BaSc2ZrO6 [P4/mmm] | LDA (VWN) | calculated min. direct gap: 1.335 eV